GGA-PBEsol predicts that Hf0.5Zr0.5O2 with the monoclinic P21/c structure, Zn acceptors on 3.12% of the cation sublattice, O-site vacancies (1.56%) providing charge compensation (fully relaxed, single Zr16Hf15ZnO63 SQS) (remark: not checked against measurements) has an energy relative to the polar o-phase (Pca2_1) of -54.5 meV per formula unit.

r2SCAN+rVV10 predicts that Si-doped monoclinic ZrO2 (space group P21/c), 6.25% of cation sites, with the dopants filling adjacent cation planes one after another normal to the b axis of the polar phase (Zr30Si2O64 supercell, cell shape and volume relaxed to zero stress) (remark: not checked against measurements; the monoclinic phase is strongly distorted) has an energy relative to the polar o-phase (Pca2_1) of -39.0 meV per formula unit.

r2SCAN+rVV10 predicts that Sn-doped t-HfO2 (P42/nmc, 18.8% Sn on cation sites) (fully relaxed, single Hf26Sn6O64 SQS) (remark: this method missed its lab check; the tetragonal cell is distorted, and is tetragonal only on average) has an energy relative to the polar o-phase (Pca2_1) of 55.7 meV per formula unit.

r2SCAN+rVV10 predicts that antipolar orthorhombic (Pbca) Hf0.5Zr0.5O2 with Lu on 6.25% of the cation sites and Ta on 6.25% of the cation sites (stress-free, one quasi-random Hf14Zr14Lu2Ta2O64 cell) (remark: not checked against measurements) has an energy relative to the polar o-phase (Pca2_1) of -17.0 meV per formula unit.

r2SCAN+rVV10 gives monoclinic (P21/c) Hf0.5Zr0.5O2 with Pb on 9.38% of the cation sites and compensating vacancies on 4.69% of the O sites (stress-free, one quasi-random Zr15Hf14Pb3O61 cell) (remark: not checked against measurements) an energy relative to the polar o-phase (Pca2_1) of 1.5 meV per formula unit.

GGA-PBEsol predicts that monoclinic (P21/c) ZrO2 in which Si takes 12.5% of the metal sites by successively filling neighbouring metal planes normal to the a axis of the polar structure (Zr28Si4O64 supercell, cell shape and volume relaxed to zero stress) (remark: not checked against measurements) has an energy relative to the polar o-phase (Pca2_1) of -24.6 meV per formula unit.

GGA-PBEsol predicts that ZrO2 in the antipolar Pbca structure, dual-substituted on the cation sublattice with 3.12% Al and 3.12% Ta (fully relaxed, single Zr30AlTaO64 SQS) (remark: not checked against measurements) has an energy relative to the polar o-phase (Pca2_1) of -6.0 meV per formula unit.

GGA-PBEsol gives m-phase HfO2 (P21/c) containing scandium at 3.12% and tantalum at 3.12% of all cations (fully relaxed, single Hf30ScTaO64 SQS) (remark: not checked against measurements) an energy relative to the polar o-phase (Pca2_1) of -61.5 meV per formula unit.